Simulation summary

## La2AlVO6 [C2/m]
r2SCAN+U results
density: 6.50 g/cm³
energy above competing phases: 9 meV/atom

## BiSr$_4$LiTe$_3$ [#59], (101) slab
DFT (r2SCAN) results
surface energy: 0.46 J/m2

## YPrSiO$_4$Te [#57]
DFT (r2SCAN) results
density: 5.94 g/cm³
energy above competing phases: 32 meV/atom

## Sr$_2$Si$_5$N$_8$ [#62]
hybrid DFT (HSE06) results
theoretical least direct gap: 4.59 eV
experimental value: Sr2Si5N8 (Pmn21): optical gap = 4.4 eV (approximate, reflection spectrum)

## B$_4$As$_3$P [#121], hydrogen interstitial
r2SCAN, against HSE06's band edges results
defect's donor level, below the conduction-band bottom: 1.04 eV
defect's acceptor level, above the valence-band top: 1.02 eV
defect's deepest level, from the nearer band edge: 0.81 eV
formation energy of interstitial H⁺ at the valence-band top: 2.38 eV

## ScLu$_4$N$_5$ [#87]
DFT (r2SCAN) results
formation energy: -2.05 eV/atom

## YCo3Ga2 [Cmmm]
DFT (r2SCAN) results
density: 7.42 g/cm³
energy above competing phases: 54 meV/atom
cohesive energy: 4.33 eV/atom
states at Fermi level: 0.60 per eV per atom

## Hf$_2$KN$_3$ [#139]
mBJ results
theoretical excess of the least direct gap over the band gap in mBJ: 0.00 eV